First-principles data

Formula  Case  Theory  Remark  Initial-state ΔBE(In 1s) vs. the In mean in the defect-free film [eV]  In 1s binding energy shift without final-state effects, relative to the same atom in the absence of the defect [eV]
amorphous In-Zn oxide (In:Zn = 5:1)  In atom (bonded to 6 O; 3.06 Å from the defect) at interstitial H (charge +1; as a hydroxyl; nearest metals Zn at 2.5 Å, In at 2.6 Å, In at 2.7 Å, In at 2.9 Å and In at 3.1 Å)  r2SCAN  not checked against measurements; a learned potential made the glass; without the cell's charged background, about 0.2 eV higher per unit of positive charge; with the core hole its sign may differ  -0.07  0.30
amorphous oxide with a metal composition of In:Ga:Zn = 3:2:1  In atom (with a share of the trapped electrons; neighbours O at 2.17, 2.18, 2.23, 2.25 and 2.27 Å; nearest metal Ga at 2.70 Å; 4.92 Å from the defect) at an O vacancy holding one H (charge -1; as H on metal; the missing O was bonded to 1 In and 2 Ga; nearest metals Ga at 1.8 Å, In at 2.4 Å, Ga at 2.8 Å, In at 3.4 Å and Ga at 3.5 Å)  r2SCAN  not checked against measurements; a learned potential made the glass; it may ionize in a larger cell; metals trap two of the electrons, and in HSE06 such forms are almost never as stable as charge +1; without the cell's charged background, about 0.2 eV higher per unit of positive charge; with the core hole its sign may differ  -0.34  -0.10
amorphous In-Zn oxide (In:Zn = 2:1)  In atom (bonded to 6 O; 3.95 Å from the defect) at an O vacancy holding one H (charge +1; as H on metal; the missing O was bonded to 3 In; nearest metals In at 2.0 Å, In at 2.3 Å, In at 2.4 Å, In at 3.1 Å and In at 3.2 Å)  r2SCAN  not checked against measurements; a learned potential made the glass; the structure isn't a minimum in HSE06; without the cell's charged background, about 0.2 eV higher per unit of positive charge; with the core hole its sign may differ  -0.47  -0.05
amorphous indium-gallium oxide (2:1 In:Ga)  In atom (neighbours O at 2.24, 2.24, 2.26, 2.28, 2.31 and 2.36 Å; H at 1.91 Å; nearest metal Ga at 3.33 Å; 1.91 Å from the defect) at an O vacancy holding one H (charge +1; as H on metal; the missing O was bonded to 4 In; nearest metals In at 2.0 Å, In at 2.3 Å, In at 2.4 Å, In at 2.5 Å and In at 3.3 Å)  r2SCAN  not checked against measurements; a learned potential made the glass; includes a lasting rearrangement of the glass; without the cell's charged background, about 0.2 eV higher per unit of positive charge; with the core hole its sign may differ  0.51  0.28
amorphous indium-gallium oxide (1:2 In:Ga)  In atom (with a share of the trapped electrons; neighbours O at 2.13, 2.15, 2.16 and 2.18 Å; nearest metal Ga at 2.55 Å; 2.09 Å from the defect) at an O vacancy (charge 0; the missing O was bonded to 2 In and 1 Ga; nearest metals Ga at 1.4 Å, In at 2.1 Å, In at 2.5 Å, Ga at 2.9 Å and Ga at 3.3 Å)  r2SCAN  not checked against measurements; a learned potential made the glass; with the core hole its sign may differ  -0.41  0.04